Calculated properties

r2SCAN meta-GGA gives Sn2Zn3PtRh (space group P6_3/mmc) an interband imaginary permittivity ε″ at 0.5 eV of 56, an interband imaginary permittivity ε″ at 0.75 eV of 44, an interband imaginary permittivity ε″ at 1 eV of 29, an interband imaginary permittivity ε″ at 1.25 eV of 17, an interband imaginary permittivity ε″ at 1.5 eV of 11 and an interband imaginary permittivity ε″ at 2 eV of 14.
r2SCAN meta-GGA gives GaTa5Ge2 (space group I4/mcm) an interband imaginary permittivity ε″ at 0.5 eV of 73, an interband imaginary permittivity ε″ at 0.75 eV of 54, an interband imaginary permittivity ε″ at 1 eV of 38, an interband imaginary permittivity ε″ at 1.25 eV of 30, an interband imaginary permittivity ε″ at 1.5 eV of 27 and an interband imaginary permittivity ε″ at 2 eV of 20.
r2SCAN meta-GGA predicts that InRh4La (space group F-43m) has an interband imaginary permittivity ε″ at 3 eV of 11 and an interband imaginary permittivity ε″ at 5 eV of 10.
r2SCAN meta-GGA predicts that Sr5Au3 (space group I4/mcm) has an interband imaginary permittivity ε″ at 0.5 eV of 58, an interband imaginary permittivity ε″ at 0.75 eV of 39, an interband imaginary permittivity ε″ at 1 eV of 41, an interband imaginary permittivity ε″ at 1.25 eV of 27, an interband imaginary permittivity ε″ at 1.5 eV of 19 and an interband imaginary permittivity ε″ at 2 eV of 9.4.
r2SCAN meta-GGA predicts that PdMg (space group P4/mmm) has an interband imaginary permittivity ε″ at 3 eV of 7.1 and an interband imaginary permittivity ε″ at 5 eV of 3.9.
r2SCAN+rVV10 predicts that TaSeS (space group P3m1) has an interband imaginary permittivity ε″ at 0.5 eV of 0.60, an interband imaginary permittivity ε″ at 0.75 eV of 10, an interband imaginary permittivity ε″ at 1 eV of 13, an interband imaginary permittivity ε″ at 1.25 eV of 13, an interband imaginary permittivity ε″ at 1.5 eV of 12 and an interband imaginary permittivity ε″ at 2 eV of 4.9.
r2SCAN meta-GGA gives Al2Pt9Sb (space group P4/mmm) an interband imaginary permittivity ε″ at 0.5 eV of 25, an interband imaginary permittivity ε″ at 0.75 eV of 20, an interband imaginary permittivity ε″ at 1 eV of 23, an interband imaginary permittivity ε″ at 1.25 eV of 29, an interband imaginary permittivity ε″ at 1.5 eV of 38 and an interband imaginary permittivity ε″ at 2 eV of 40.
r2SCAN meta-GGA predicts that Zn5PtPd4 (space group P4/mmm) has an interband imaginary permittivity ε″ at 3 eV of 9.3 and an interband imaginary permittivity ε″ at 5 eV of 6.6.